DFT results

- the reaction MoOF4* → MoOF3* + F* on Mo(110) precovered with 7.1 CH3 per nm², 1.12 nm² cell: optB88-vdW//rev-vdW-DF2 (remark: the same calculation in rev-vdW-DF2 missed its lab check on clean surfaces' barriers; the layer rearranges into a higher form than its reference, and a lower one may exist; the barrier may be too high, as the path starts above the reactants' lowest state) E$_{TS}$ − E$_{IS}$, with the adsorbed reactant as initial state 0.39 eV
- dissociation of adsorbed SiH$_4$ into adsorbed SiH$_3$ and H on F-precovered Ru(0001) (11.8 F atoms per nm²), slab area 1.02 × 10⁻¹⁴ cm² per cell: RPBE//rev-vdW-DF2 (remark: the barrier may be too high, as the path starts above the reactants' lowest state; the layer rearranges into a higher form than its reference, and a lower one may exist; a lower path, on which other bonds change too, may exist; the barrier may be too low, as DFT didn't follow the whole path) E$_{TS}$ − E$_{IS}$, with the adsorbed reactant as initial state 1.23 eV
- reaction HI* → H* + I* on Al-terminated γ-TiAl(110) precovered with 7.3 I per nm², slab area 1.37 × 10⁻¹⁴ cm² per cell: RPBE//rev-vdW-DF2 (remark: the surface itself rearranges; the layer rearranges into a lower form than its reference; the layer has a lower arrangement that the search missed; counts from the reactant's rearranged layer; the search may have missed a lower arrangement of the layer; may include a further rebuilding of the surface; the reactant is unbound in this method, so this means little) E$_{TS}$ − E$_{IS}$, with the adsorbed reactant as initial state 0.81 eV
- SiIN(C(CH$_3$)(NCH$_3$))(CH$_3$)* → Me-amd* + SiI* over NiSi(010), Ni/Si termination, axes b < a < c, Me-amd: N,N'-dimethylacetamidinate: optB88-vdW//rev-vdW-DF2 (remark: the same calculation in rev-vdW-DF2 missed its lab check; the barrier may be too low, as DFT didn't follow the whole path) E$_{TS}$ − E$_{IS}$, with the adsorbed reactant as initial state 0.22 eV
- CHCCHCCHC* → CHCCHCCH* + C* on Rh(100): r2SCAN+rVV10//rev-vdW-DF2 (remark: the same calculation in rev-vdW-DF2 missed its lab check; the barrier may be too low, as DFT didn't follow the whole path) E$_{TS}$ − E$_{IS}$, with the adsorbed reactant as initial state 0.95 eV
- bond-breaking step CH$_3$CH$_2$OH* → CH$_2$CH$_2$OH* + hydrogen adatom on iridium (111) with a preadsorbed CO density of 7.8 nm⁻², slab area 1.03 × 10⁻¹⁴ cm² per cell: rev-vdW-DF2 (remark: this method missed its lab check on clean surfaces' barriers; the layer rearranges into a higher form than its reference, and a lower one may exist; the barrier may be too high, as the path starts above the reactants' lowest state) E$_{TS}$ − E$_{IS}$, with the adsorbed reactant as initial state 1.19 eV, reverse E$_a$ relative to isolated adsorbed products 0.82 eV
- SiBrI$_2$* dissociation into SiI$_2$* and Br* on the Si-terminated C49-TiSi$_2$(021) surface (a < c < b): optB88-vdW//rev-vdW-DF2 (remark: the same calculation in rev-vdW-DF2 missed its lab check; the surface itself rearranges; an adsorbate has partly split) E$_{TS}$ − E$_{IS}$, with the adsorbed reactant as initial state 0.36 eV
- surface reaction CoH(PF$_3$)$_3$_ads → CoH(PF$_3$)$_2$_ads + PF$_3$_ads at the Co/Si-terminated (110) surface of CoSi$_2$: optB88-vdW//rev-vdW-DF2 (remark: the same calculation in rev-vdW-DF2 missed its lab check) E$_{TS}$ − E$_{IS}$, with the adsorbed reactant as initial state 0.73 eV
- reaction Mo((CH3)3CN)2(N(CH3)2)2* → Mo((CH3)3CN)2(CH3NCH2)(N(CH3)2)* + H* on Si-terminated tetragonal MoSi2(112) precovered with 1.8 (CH3)3CN per nm², slab area 1.65 × 10⁻¹⁴ cm² per cell: rev-vdW-DF2 (remark: this method missed its lab check on clean surfaces' barriers; the surface itself rearranges; the barrier may be far too high, as the path may not begin at the reactant's lowest pose; only an estimate, as no saddle converged) E$_{TS}$ − E$_{IS}$, with the adsorbed reactant as initial state 0.78 eV
- reaction Al(N(CH3)2)3* → Al(N(CH3)2)2* + N(CH3)2* on Al/Ni-terminated NiAl(110) precovered with 2.4 acac per nm², 1.64 nm² cell, acac: acetylacetonate: RPBE//rev-vdW-DF2 (remark: the reactant is unbound in this method, so this means little) E$_{TS}$ − E$_{IS}$, with the adsorbed reactant as initial state 0.76 eV
- reaction Ta((CH3)3CN)(N(CH3)2)3* → Ta(N(CH3)2)3* + (CH3)3CN* on N-terminated ε-TaN(10-11): r2SCAN+rVV10//rev-vdW-DF2 (remark: the same calculation in rev-vdW-DF2 missed its lab check; a much lower path may exist) E$_{TS}$ − E$_{IS}$, with the adsorbed reactant as initial state 1.25 eV, transition-state level on the energy profile, with the gas-phase reactant as zero -3.34 eV
- reaction AlH(EtCp)* → AlH* + (EtCp)* on Al-terminated Ni2Al3(10-11): r2SCAN+rVV10//rev-vdW-DF2 (remark: the same calculation in rev-vdW-DF2 missed its lab check) E$_{TS}$ − E$_{IS}$, with the adsorbed reactant as initial state 0.38 eV
- reaction AlCpI* → Al(Cp)* + I* on Al-terminated D023-ZrAl3(110): optB88-vdW//rev-vdW-DF2 (remark: the same calculation in rev-vdW-DF2 missed its lab check) E$_{TS}$ − E$_{IS}$, with the adsorbed reactant as initial state 0.01 eV
- reaction Mo((CH3)3CN)2(CH3NCH2)(N(CH3)2)* → Mo((CH3)3CN)2(N(CH3)2)* + CH3NCH2* on Si-terminated Mo5Si3(110): r2SCAN+rVV10//rev-vdW-DF2 (remark: the same calculation in rev-vdW-DF2 missed its lab check; the barrier may be too low, as DFT didn't follow the whole path) E$_{TS}$ − E$_{IS}$, with the adsorbed reactant as initial state 0.22 eV
- the reaction AlH3(N(CH3)3)* → AlH2(N(CH3)3)* + H* on Al/Rh-terminated RhAl(110) precovered with 5.9 Cl per nm², 1.01 nm² cell: optB88-vdW//rev-vdW-DF2 (remark: the same calculation in rev-vdW-DF2 missed its lab check on clean surfaces' barriers; the layer rearranges into a higher form than its reference, and a lower one may exist) E$_{TS}$ − E$_{IS}$, with the adsorbed reactant as initial state 0.17 eV, transition-state level on the energy profile, with the gas-phase reactant as zero -2.67 eV, change in apparent activation energy relative to the clean surface, both measured from the gas phase 0.27 eV
- surface reaction MoO$_2$Cl$_2$(a) → MoOCl$_2$(a) + O(a) on the Si termination of Mo$_3$Si(110) in the presence of 8.9 preadsorbed Si atoms per nm², slab area 1.35 × 10⁻¹⁴ cm² per cell: rev-vdW-DF2 (remark: this method missed its lab check on clean surfaces' barriers; an adsorbed state may be short-lived) E$_{TS}$ − E$_{IS}$, with the adsorbed reactant as initial state 0.44 eV